{"compound": "FeCo2Pd2", "space_group": "I4/mmm", "method": "TPSS", "calculated bandgap energy [eV]": 0.00}
{"compound": "Li2MnCoP2", "space_group": "P-4m2", "method": "MACE-MPA-0 (machine-learned potential)", "bulk modulus K [GPa]": 71}
{"compound": "GeBi2Te4", "system": "two-dimensional (2D) nanosheet, +1.5% biaxial strain in its plane", "method": "DFT (LDA)", "total energy per atom referenced to zero strain [meV atom⁻¹]": 3.534, "mean normal membrane stress (tension positive) [N/m]": 1.640}
{"compound": "PbSnF4", "space_group": "C2221", "system": "started as C2221 (form 1)", "method": "r²SCAN+rVV10", "unit-cell edge length a [angstrom]": 7.029, "lattice parameter b [angstrom]": 7.121, "c lattice constant [angstrom]": 8.122, "ρ [g/cm3]": 6.566, "⟨dNN⟩ [angstrom]": 2.198, "minimum Pb–neighbor distance d_min [angstrom]": 2.311, "experiment": "PbSnF4 (tetragonal, P4/nmm): density 6.57 g/cm³ (X-ray density)"}